crystal & case & functional & remark & Bader charge on C in the ground state [e] & Bader atomic charge q(C) in the core-hole final state, hole charge counted [e] & screening electrons gained by the adsorbate with the core hole (Bader count, which overstates charge transfer) & range (max − min) of C 1s shifts over like atoms in the initial-state approximation [eV] \\
\hline
a-SiO₂ functionalized with OH at 4.1 groups/nm² & C atom (bonded to 2 H, N and C; C-N 1.46 Å, C-C 1.52 Å; one of 3 alike) of intact adsorbed Hf(NEtMe)4, at a coverage of 0.69/nm² & r2SCAN on r2SCAN+rVV10 geometries & one small patch, and a learned potential made the glass; the surface is metastable, as it has a lower form; at best metastable, as a reacted form is lower & 0.37 & -0.72 & 0.06 & 0.32 \\